Calculated properties

* amorphous Al$_2$O$_3$ with 7.2 OH/nm², reaction MoCl5 → MoCl4* + Cl* at a full inhibitor layer of HCOOH (bound by HCOOH + OH* → CHO2* + H2O; 4.5 per nm²), less one molecule per cell,, at a gas pressure of 10 Pa, in a 1.11 nm² simulation cell: transition-state theory on rev-vdW-DF2//r2SCAN+rVV10 (remark: not checked against measurements; from a constrained structure, not a true saddle; one patch of a glass that a learned potential made; the product can fall back, so it assumes a further step that takes 1 s; the slab has a lower form; with estimated vibrations) log10 of the net turnover frequency in s⁻¹ at 250 °C, neglecting competing reactions -20.5, log10 of the net turnover frequency in s⁻¹ at 400 °C, neglecting competing reactions -19.0, log10 of the net turnover frequency in s⁻¹ at 550 °C, neglecting competing reactions -18.0
* clean Ru(0001), reaction Ru(dmpd)2 → C14H21Ru* + H* (by C-H scission; Ru(dmpd)2 = bis(2,4-dimethylpentadienyl)ruthenium) at a full inhibitor layer of (dimethylamino)trimethylsilane (bound by SiMe3(NMe2) → SiC5H14N* + ½ H2; 1.9 per nm²), at a gas pressure of 10 Pa, in a 1.57 nm² simulation cell: transition-state theory on r2SCAN+rVV10 (remark: not checked against measurements; an unconfirmed saddle; assumes that the H is carried off; the inhibitors move aside, over an unknown barrier; with estimated vibrations) log10 of the net turnover frequency in s⁻¹ at 150 °C, neglecting competing reactions -5.7, log10 of the net turnover frequency in s⁻¹ at 250 °C, neglecting competing reactions -5.2, log10 of the net turnover frequency in s⁻¹ at 350 °C, neglecting competing reactions -4.8
* clean Cu(111), reaction Ru(tmm)(CO)3 → Ru(tmm)(CO)2* + CO* (Ru(tmm)(CO)3 = tricarbonyl(trimethylenemethane)ruthenium) at a full inhibitor layer of hexafluoroacetylacetone (enol) (bound by Hhfac → C5HO2F6* + ½ H2; 2.7 per nm²), at a gas pressure of 10 Pa, in a 1.48 nm² simulation cell: transition-state theory on optB88-vdW//r2SCAN+rVV10 (remark: not checked against measurements; a higher saddle may lie on the way; a product has no bond to the surface, and might desorb; from a constrained structure, not a true saddle; the inhibitors move aside, over an unknown barrier; the product can fall back, so it assumes a further step that takes 1 s; with estimated vibrations) log10 of the net turnover frequency in s⁻¹ at 150 °C, neglecting competing reactions -22.5, log10 of the net turnover frequency in s⁻¹ at 250 °C, neglecting competing reactions -20.7, log10 of the net turnover frequency in s⁻¹ at 350 °C, neglecting competing reactions -19.5
* amorphous Si$_3$N$_4$ surface with 4.3 NH$_2$ nm⁻² and 4.3 NH nm⁻², reaction PhCOOH → C7H5O2* + H* (by O-H scission, opening one of the surface's Si-N bonds; PhCOOH = benzoic acid), at a gas pressure of 10 Pa, in a 1.16 nm² simulation cell: transition-state theory on rev-vdW-DF2//r2SCAN+rVV10 (remark: this method missed its lab check on sticking probabilities; its edge-sharing tetrahedra may be unusually reactive; one patch of a glass that a learned potential made; the product can fall back, so it assumes a further step that takes 1 s; the saddle covers only part of the step; the slab has a lower form; with estimated vibrations) log10 of the net turnover frequency in s⁻¹ at 150 °C, neglecting competing reactions -0.3, log10 of the net turnover frequency in s⁻¹ at 250 °C, neglecting competing reactions -3.0, log10 of the net turnover frequency in s⁻¹ at 350 °C, neglecting competing reactions -4.8, log10 of the net turnover frequency in s⁻¹ at 450 °C, neglecting competing reactions -6.1